Simulation summary

Within a calculation of effective masses (r²SCAN on HSE06's structure, without spin-orbit coupling), Cu4TiTe4 (space group P-43m) is found to have an average effective mass of holes of 0.757 m_0, an electron effective mass for density of states calculations of 13.202 m_0, a lightest principal electron mass of 2.78 m_0, an electron effective mass in the heaviest direction of 2.78 m_0, a splitting between the lowest and next conduction bands at the conduction band minimum of 0.44 eV and a m*_DOS,h of 3.869 m_0.

Within r²SCAN, averaged at 300 K, MgCdO2 (space group R-3m) is found to have an average effective mass of holes of 1.343 m_0.

Tl2BaSe2 (space group P-3m1) was studied in r²SCAN+rVV10, averaged at 300 K, where its average effective mass of holes equals 0.46 m_0.

ilmenite-type NiMnO3 (space group R-3) was studied in r²SCAN+U, averaged at 300 K, where its average effective mass of holes equals 1.91 m_0.